Formula & Symmetry & System & Method & Remark & Result & lab value \\
\hline
AuLaSe$_{2}$ & C2/m & -3% biaxial strain in (001), no Poisson relaxation & PBEsol & doubtful & ε$_{∞}$ (isotropic average) 9.765; long-wavelength index of refraction (isotropic average) 3.125 & - \\
Ca$_{6}$Si$_{2}$SO & C2/m & - & PBEsol & doubtful & ε$_{∞}$ (isotropic average) 12.67; long-wavelength index of refraction (isotropic average) 3.560 & - \\
Mg$_{2}$Cd$_{3}$SeTe$_{4}$ & I$\bar{4}$m2 & - & PBEsol & doubtful & ε$_{∞}$ (isotropic average) 7.327; long-wavelength index of refraction (isotropic average) 2.707 & - \\
KNaMg2P2 & P4mm & - & r2SCAN & - & ε$_{∞}$ (isotropic average) 5.702; long-wavelength index of refraction (isotropic average) 2.388; n$_{e}$ − n$_{o}$ -0.200 & - \\
Hf$_{2}$TiO$_{6}$ & P$\bar{3}$1m & - & PBEsol & - & ε$_{∞}$ (isotropic average) 6.308; long-wavelength index of refraction (isotropic average) 2.512; n$_{e}$ − n$_{o}$ -0.092; lowest q = 0 optical phonon frequency ν$_{opt}$ (minus sign if imaginary) 12.60 cm^-1 & - \\
Cs2Li2Cd2TeSe3 & C2 & - & PBEsol & - & ε$_{∞}$ (isotropic average) 5.558; long-wavelength index of refraction (isotropic average) 2.357 & - \\
NaAsS$_{2}$ & C2/c & - & PBEsol & doubtful & ε$_{∞}$ (isotropic average) 7.657; long-wavelength index of refraction (isotropic average) 2.767 & - \\
Mg3ZnSn2O8 & R-3m & - & PBEsol & doubtful & ε$_{∞}$ (isotropic average) 4.301; Tr(κ$_{L}$)/3 at 300 K 17.51 W/(m·K); lattice thermal conductivity κ$_{⊥}$ (normal to c) at 300 K 18.07 W/(m·K); lattice thermal conductivity in the c direction at 300 K 16.39 W/(m·K); isotropic average of the lattice thermal conductivity tensor at 300 K in the absence of isotopic disorder 17.96 W/(m·K); long-wavelength index of refraction (isotropic average) 2.074 & - \\
Na2Hf2O5 & C2/m & -0.75% uniaxial strain along [100] & r²SCAN+D3(BJ) & - & ε$_{∞}$ (isotropic average) 2.920; long-wavelength index of refraction (isotropic average) 1.709 & - \\
PbCl2 & P21/m & - & PBEsol & - & ε$_{∞}$ (isotropic average) 4.481; long-wavelength index of refraction (isotropic average) 2.117 & PbCl2 (Pnma): electronic permittivity = 4.5 (square of refractive index); PbCl2 (cotunnite, Pnma): refractive index = 2.217 (at 589 nm, natural mineral) \\
CsLuS2O8 & P-3m1 & - & EV93 & - & ε$_{∞}$ (isotropic average) 2.363; long-wavelength index of refraction (isotropic average) 1.537; n$_{e}$ − n$_{o}$ -0.021 & - \\
AgPN$_{2}$ & I$\bar{4}$2d & - & LDA & - & ε$_{∞}$ (isotropic average) 6.098; long-wavelength index of refraction (isotropic average) 2.469; n$_{e}$ − n$_{o}$ -0.067 & - \\
Zn$_{4}$MgSe$_{5}$ & I$\bar{4}$ & - & r2SCAN & - & ε$_{∞}$ (isotropic average) 5.881; long-wavelength index of refraction (isotropic average) 2.425; n$_{e}$ − n$_{o}$ -0.001 & - \\
CaS$_{3}$ & P$\bar{4}$2$_{1}$m & - & r2SCAN & - & ε$_{∞}$ (isotropic average) 6.432; long-wavelength index of refraction (isotropic average) 2.536 & - \\
Ga$_{2}$SeTe$_{2}$ & Imm2 & - & PBEsol & doubtful & ε$_{∞}$ (isotropic average) 10.39; long-wavelength index of refraction (isotropic average) 3.224 & - \\
MgZnGeO4 & Imma & - & r²SCAN+D3(BJ) & - & ε$_{∞}$ (isotropic average) 3.586; long-wavelength index of refraction (isotropic average) 1.894 & - \\